Simulation summary

[r2SCAN+rVV10] O(2×1)/Mo(110) with threefold-hollow adsorption at θ_O = 0.5, N atom (bonded to 2 C and Hf, and to Mo of the surface; one of 2 alike) of intact adsorbed HfCp(NMe2)3, surface concentration Γ = 0.89 nm⁻² (remark: at best metastable, as a reacted form is lower): length of the N–C bond = 1.48 Å, length of the N–Hf bond = 2.30 Å, adsorbate–substrate bond distance d(N–Mo) = 2.32 Å, vertical distance above the highest heavy atom of the adsorbate-free surface = 1.3 Å